Simulation summary

Task: estimate the PBE result for the (010) surface of ScGaAlN3 (scandium gallium aluminum nitride) [Imm2, No. 44] (8.8 Å slab).
Answer: γ_surf 0.91 J m-2

Task: estimate the HSE06@PBE result for In3P2As (11-20) [P3m1, No. 156] (6.4 Å slab).
Answer: calculated Eg 1.21 eV